Computed values

Task: estimate the r2SCAN meta-GGA result for hexagonal MgNiSi (space group P63mc).
Answer: energy of formation -0.3 eV per atom

Q: What does r2SCAN meta-GGA give for the (110) facet of K2NiF4-type dicalcium germanate (remark: may be polar)?
A: The surface energy is 2.4 J/m².

Q: What does r²SCAN+rVV10 give for trigonal cobalt diselenide (CoSe2) (space group P-3m1)?
A: The shear modulus is 26 GPa and the Young's modulus is 69 GPa.

Q: What does r2SCAN meta-GGA give for CsTa13GaBi4 (space group P4mm)?
A: The density is 12.54 g/cm³, the energy above competing phases is 82 meV/atom, the cohesive energy is 6.14 eV/atom and the states at Fermi level is 0.80 per eV per atom.

Q: What does r2SCAN meta-GGA give for hexagonal TiNbN2 (space group P63/mmc) (remark: the magnetic order is undecided)?
A: The net moment is 0.0 μB per atom.

Task: estimate the r²SCAN+rVV10 result for Al4PS3Cl3 (space group R-3m).
Answer: net moment 0.0 μB per atom

Task: estimate the r2SCAN meta-GGA result for monoclinic Co2GaSb (space group C2/m).
Answer: energy of formation 0.0 eV per atom

Q: What does a learned potential, on slabs that it relaxed and DFT didn't give for hexagonal Na3CoPt2Sn3 (space group P-62m) (face: (0 0 1))?
A: The mean surface energy of the equilibrium shape, from slabs that a learned potential relaxed and DFT didn't is 0.71 J/m², the share of the equilibrium shape on its main form of face, from slabs that a learned potential relaxed and DFT didn't is 64 %, the flatness of the equilibrium shape, from slabs that a learned potential relaxed and DFT didn't is 1.19, the elongation of the equilibrium shape, from slabs that a learned potential relaxed and DFT didn't is 1, the sphericity of the equilibrium shape, from slabs that a learned potential relaxed and DFT didn't is 0.94 and the share of the equilibrium shape on {001}, from slabs that a learned potential relaxed and DFT didn't is 0.00 %.

Q: What does r2SCAN meta-GGA give for orthorhombic CsPr5Ru9Ir3Si10Sb2 (space group Pmm2)?
A: The energy of formation is -0.9 eV per atom.

Q: What does r2SCAN meta-GGA give for monoclinic RbZr2S4 (space group P21/m)?
A: The volume is 27 Å³ per atom.

Q: What does r2SCAN meta-GGA give for VFe6Si6 (space group Immm)?
A: The shear modulus is 113 GPa and the Young's modulus is 276 GPa.

Q: What does r2SCAN meta-GGA give for the (001) surface of TiNi14Si (space group C2/m)?
A: The adsorption energy of whole NH3 in r2SCAN is -1.38 eV.

Task: estimate the r²SCAN+rVV10 result for rhombohedral Ba2Pt (space group R-3m).
Answer: net moment 0.0 μB per atom

Q: What does r2SCAN meta-GGA give for MgMoB4 (space group Pbam)?
A: The net moment is 0.0 μB per atom.

Task: estimate the r2SCAN meta-GGA result for AgAu2Al3O6 (space group C2/m).
Answer: net moment 0.0 μB per atom

Q: What does r2SCAN meta-GGA give for monoclinic SrCa3Lu8O16 (space group Pm)?
A: The bulk modulus is 130 GPa.

Task: estimate the r2SCAN meta-GGA result for orthorhombic Na2TaW5N8 (space group Pmmn).
Answer: bulk modulus 251 GPa

Task: estimate the r2SCAN meta-GGA result for the (01-12) facet of trigonal Ca2YAu2O4Cl (space group P-3m1).
Answer: surface energy 0.7 J/m²

Task: estimate the B3LYP result for rhombohedral TlRh15(BO3)16 (space group R-3).
Answer: net moment 0.0 μB per atom

Q: What does r2SCAN meta-GGA give for tetragonal Li4MgGa2SnO8 (space group P43)?
A: The shear modulus is 81 GPa and the Young's modulus is 202 GPa.

Task: estimate the r2SCAN meta-GGA result for the (311) facet of cubic Mg3Ni20B6 (space group Fm-3m) (no spin).
Answer: surface energy 2.5 J/m²

Q: What does the study of doping limits (r²SCAN+rVV10, against HSE06's band edges) give for triclinic ZnGaAlTeSe3 (space group P1)?
A: The p-type doping limit above the valence-band top is 0.69 eV, the n-type doping limit below the conduction-band bottom is 0.72 eV and the lower doping limit is 0.69 eV.

Task: estimate the r2SCAN meta-GGA result for orthorhombic Ba4Y2Cu7O14 (space group Cmmm).
Answer: energy of formation -2.0 eV per atom

Task: estimate the RPBE result for the (001) facet of tetragonal Ni3Be2 (space group I4/mmm).
Answer: adsorption energy of H by RPBE -0.45 eV, adsorption energy of OH by RPBE -0.15 eV and adsorption energy of H less that of OH by RPBE -0.30 eV

Q: What does r2SCAN meta-GGA give for BaSr4O5 (space group R-3m)?
A: The theoretical least direct gap is 3.55 eV.

Task: estimate the PBEsol against the same mixture relaxed again result for Y2Zn (space group Pnma) (compare: mixture).
Answer: energy in PBEsol above the mixture of its competing phases -14 meV per atom

Task: estimate the r²SCAN+rVV10 result for orthorhombic BaAuC6 (space group Immm).
Answer: energy of formation -0.2 eV per atom

Task: estimate the r2SCAN meta-GGA result for orthorhombic CsPr5Ru9Ir3Si10Bi2 (space group Pmm2).
Answer: bulk modulus 93 GPa

Q: What does the study of a defect (r²SCAN+rVV10, against HSE06's band edges) give for a H interstitial in tetragonal CuIn2PSe2 (space group I-4m2)?
A: The defect's formation energy in mid-gap, under the growth that favours it is 1.45 eV.

Task: estimate the r²SCAN+rVV10 result for tetragonal Li2MgBr4 (space group I4/mmm).
Answer: net moment 0.0 μB per atom

Q: What does r²SCAN+rVV10 give for monoclinic PbGa3Te4 (space group C2/m)?
A: The bulk modulus is 24 GPa.

Q: What does r²SCAN+rVV10 give for the (10-10) surface of 2H-SiC (space group P63mc)?
A: The ionization potential is 5.8 eV.
Measurements on SiC (phase not stated) find an ionisation energy of 6.5 eV (approximate value).